Computed values

crystal	symmetry	case	method	calculated band gap [eV]
HfVSe4	P21/m	no spin	MVS	0.00
Hf3Sc3Ru4Ir2	P4/mmm	-	HSEsol	0.00
C18H10Cl2Sb2	P21/c	-	r2SCAN+D3(BJ)	2.79
ordered In0.5Al0.5P0.5As0.5	Pmm2	-	LDA	0.91
ThCu2Sb2	P-3m1	+1.5% biaxial strain in the (0001) plane	HSE06	0.00
C8H7BrO2Ru	P-1	at 2 GPa	GW (G₀W₀@r2SCAN)	4.64
C4H12F4O2Se2Sn2	P-1	-1.2% uniaxial strain along [100]	ωB97X	9.27
SrCaIrAuIn4	P1	+1% biaxial strain in the (001) plane	r2SCAN	0.00